Within DD-PBE0 on HSE06 geometries, N$_{i}$–H$_{i}$ in 4H-SiC (P6$_3$mc) (4H polytype, charge +1, spin 1/2, about Cs symmetry, nucleus: Si with 1 N at 1.75 Å and 3 C at 1.84 to 1.88 Å, 1.75 Å from the atom with the most spin) (remark: the isotropic part lacks core polarization) is found to have an isotropic HFCC of ²⁹Si of 15.4 MHz and a b(²⁹Si) (A∥ = a + 2b) of 0.26 MHz. aqueous hydrolysis of the silicon–nitrogen bond by H2O in silicon nitride modeled as the SiF$_3$-NH$_2$ cluster (+3 explicit H2O, pure H2O, associative) was studied in DLPNO-CCSD(T)/CBS//B3LYP-D4 plus ωB97M-V/SMD solvation (remark: this method missed its lab check; no saddle was found, so a constrained structure stands in for it), where its Gibbs free energy of the first transition state (Si-O bond formation) relative to the separated reactants at 25 °C equals 24.1 kJ mol⁻¹.